DFT results

Q: What does r2SCAN+rVV10 give for amorphous Te$_{58}$Ge$_{19}$Se$_{12}$Ga$_{11}$ (remark: a learned potential made the glass; this method failed its lab check; its conductivities tend to be low)?
A: The 600 K thermal conductivity by the Allen-Feldman (AF) method is 0.132 W/mK.

Task: estimate the r2SCAN+rVV10 result for amorphous TiO$_2$-ZrO$_2$-SiO$_2$-Nb$_2$O$_5$ (molar ratio 32.6:30.4:28.3:8.7) (remark: a learned potential made the glass).
Answer: mass density 3.924 g/cc, Young modulus 88.607 GPa, average coordination number of the cations 5.304, average bond length 1.935 angstrom and formation energy per atom -3.195 eV per atom